Computed values

crystal & space group & case & functional & remark & result \\
\hline
dimolybdenum nitride & I41/amd, No. 141 & random distribution of O on the N sublattice, defect-to-lattice-site ratio 3.1:100, corresponding to 9% of the nitrogen positions & PBEsol & the perfect host distorts too; even the perfect host changes shape in PBEsol, so it may not keep this structure & minimum interatomic distance r_min for O-O pairs 3.04 Å; minimum O–N nearest-neighbor distance 2.70 Å; minimum O–Mo nearest-neighbor distance 2.09 Å; minimum interatomic distance r_min for N-N pairs 2.76 Å; minimum N–Mo nearest-neighbor distance 2.04 Å; minimum interatomic distance r_min for Mo-Mo pairs 2.62 Å \\
ruthenium monosilicide & Pm-3m, No. 221 & O atoms dispersed at random in the lattice interstices, defect-to-lattice-site ratio 6.1:100 & PBEsol & - & minimum interatomic distance r_min for O-O pairs 2.33 Å; minimum O–Ru nearest-neighbor distance 2.00 Å; minimum O–Si nearest-neighbor distance 1.62 Å; minimum interatomic distance r_min for Ru-Ru pairs 2.68 Å; minimum Ru–Si nearest-neighbor distance 2.27 Å; minimum interatomic distance r_min for Si-Si pairs 2.52 Å \\
NiSi & Pnma & randomly placed interstitial O atoms, 12.0 per 100 lattice sites & PBEsol & a cell changed shape, which a film might not allow; not fully relaxed & minimum interatomic distance r_min for O-O pairs 2.55 Å; minimum O–Ni nearest-neighbor distance 1.86 Å; minimum O–Si nearest-neighbor distance 1.64 Å; minimum interatomic distance r_min for Ni-Ni pairs 2.33 Å; minimum Ni–Si nearest-neighbor distance 2.14 Å; minimum interatomic distance r_min for Si-Si pairs 2.40 Å \\
rhodium monosilicide & Pnma, No. 62 & O atoms dispersed at random in the lattice interstices, defect-to-lattice-site ratio 6.0:100 & PBEsol & many defects may have changed form on relaxing & minimum interatomic distance r_min for O-O pairs 2.50 Å; minimum O–Rh nearest-neighbor distance 1.97 Å; minimum O–Si nearest-neighbor distance 1.67 Å; minimum interatomic distance r_min for Rh-Rh pairs 2.63 Å; minimum Rh–Si nearest-neighbor distance 2.24 Å; minimum interatomic distance r_min for Si-Si pairs 2.53 Å \\
Ni2Al3 & P-3m1, No. 164 & O atoms dispersed at random in the lattice interstices, 3.0 per 100 host sites, initial site from a DFT search & PBEsol & the interstitials may not be on their most stable site; many interstitials left their starting site & minimum interatomic distance r_min for O-O pairs 2.62 Å; minimum O–Ni nearest-neighbor distance 1.91 Å; minimum O–Al nearest-neighbor distance 1.79 Å; minimum interatomic distance r_min for Ni-Ni pairs 2.47 Å; minimum Ni–Al nearest-neighbor distance 2.27 Å; minimum interatomic distance r_min for Al-Al pairs 2.63 Å \\
Al3Ti & I4/mmm & randomly placed interstitial O atoms, D022 structure, 6.2 per 100 lattice sites & PBEsol & - & minimum interatomic distance r_min for O-O pairs 2.41 Å; minimum O–Ti nearest-neighbor distance 2.01 Å; minimum O–Al nearest-neighbor distance 1.79 Å; minimum interatomic distance r_min for Ti-Ti pairs 3.37 Å; minimum Ti–Al nearest-neighbor distance 2.58 Å; minimum interatomic distance r_min for Al-Al pairs 2.61 Å \\
HfN & Fm-3m & randomly placed O atoms on N sites, 2.9 per 100 lattice sites, or 6% of the N sites & PBEsol & - & minimum interatomic distance r_min for O-O pairs 3.09 Å; minimum O–N nearest-neighbor distance 3.11 Å; minimum O–Hf nearest-neighbor distance 2.25 Å; minimum interatomic distance r_min for N-N pairs 3.13 Å; minimum N–Hf nearest-neighbor distance 2.16 Å; minimum interatomic distance r_min for Hf-Hf pairs 3.05 Å \\
TiAl & P4/mmm & randomly placed interstitial O atoms, 11.8 per 100 lattice sites & PBEsol & - & minimum interatomic distance r_min for O-O pairs 2.69 Å; minimum O–Al nearest-neighbor distance 1.81 Å; minimum O–Ti nearest-neighbor distance 2.01 Å; minimum interatomic distance r_min for Al-Al pairs 2.71 Å; minimum Al–Ti nearest-neighbor distance 2.64 Å; minimum interatomic distance r_min for Ti-Ti pairs 2.71 Å \\
Ru30Al45O25 with an amorphous structure & - & rapidly cooled from the liquid state & PBEsol & its elements have begun to separate, so it may depend on the cell's size; a learned potential made the glass & shortest d(O–O) 2.39 Å; shortest O–Ru nearest-neighbor distance 2.11 Å; shortest O–Al nearest-neighbor distance 1.70 Å; shortest d(Ru–Ru) 2.25 Å; shortest Ru–Al nearest-neighbor distance 2.32 Å; shortest d(Al–Al) 2.47 Å \\
tantalum disilicide & P6222, No. 180 & O atoms dispersed at random in the lattice interstices, defect-to-lattice-site ratio 3.2:100 & PBEsol & the interstitials may not be on their most stable site & minimum interatomic distance r_min for O-O pairs 2.37 Å; minimum O–Ta nearest-neighbor distance 2.02 Å; minimum O–Si nearest-neighbor distance 1.65 Å; minimum interatomic distance r_min for Ta-Ta pairs 3.04 Å; minimum Ta–Si nearest-neighbor distance 2.44 Å; minimum interatomic distance r_min for Si-Si pairs 2.31 Å \\
zirconium(III) nitride & Fm-3m, No. 225 & random distribution of O on the N sublattice, defect-to-lattice-site ratio 12.0:100, corresponding to 24% of the nitrogen positions & PBEsol & - & minimum interatomic distance r_min for O-O pairs 3.10 Å; minimum O–N nearest-neighbor distance 3.10 Å; minimum O–Zr nearest-neighbor distance 2.25 Å; minimum interatomic distance r_min for N-N pairs 3.18 Å; minimum N–Zr nearest-neighbor distance 2.18 Å; minimum interatomic distance r_min for Zr-Zr pairs 3.02 Å \\
Ir & Fm-3m & randomly placed interstitial O atoms, 2.9 per 100 lattice sites & PBEsol & - & minimum interatomic distance r_min for O-O pairs 2.70 Å; minimum O–Ir nearest-neighbor distance 1.90 Å; minimum interatomic distance r_min for Ir-Ir pairs 2.45 Å \\
Rh80O20 with an amorphous structure & - & rapidly cooled from the liquid state & PBEsol & a learned potential made the glass & shortest d(O–O) 2.43 Å; shortest O–Rh nearest-neighbor distance 1.90 Å; shortest d(Rh–Rh) 2.39 Å \\
Al3Sc & Pm-3m & randomly placed interstitial O atoms, 2.9 per 100 lattice sites & PBEsol & - & minimum interatomic distance r_min for O-O pairs 2.72 Å; minimum O–Sc nearest-neighbor distance 2.10 Å; minimum O–Al nearest-neighbor distance 1.81 Å; minimum interatomic distance r_min for Sc-Sc pairs 3.92 Å; minimum Sc–Al nearest-neighbor distance 2.77 Å; minimum interatomic distance r_min for Al-Al pairs 2.74 Å \\
ruthenium monoaluminide & Pm-3m, No. 221 & O atoms dispersed at random in the lattice interstices, defect-to-lattice-site ratio 2.8:100 & PBEsol & - & minimum interatomic distance r_min for O-O pairs 2.73 Å; minimum O–Al nearest-neighbor distance 1.79 Å; minimum O–Ru nearest-neighbor distance 2.12 Å; minimum interatomic distance r_min for Al-Al pairs 2.50 Å; minimum Al–Ru nearest-neighbor distance 2.43 Å; minimum interatomic distance r_min for Ru-Ru pairs 2.70 Å \\
nickel monoaluminide & Pm-3m, No. 221 & O atoms dispersed at random in the lattice interstices, defect-to-lattice-site ratio 11.8:100 & PBEsol & - & minimum interatomic distance r_min for O-O pairs 2.37 Å; minimum O–Al nearest-neighbor distance 1.75 Å; minimum O–Ni nearest-neighbor distance 1.86 Å; minimum interatomic distance r_min for Al-Al pairs 2.65 Å; minimum Al–Ni nearest-neighbor distance 2.24 Å; minimum interatomic distance r_min for Ni-Ni pairs 2.32 Å \\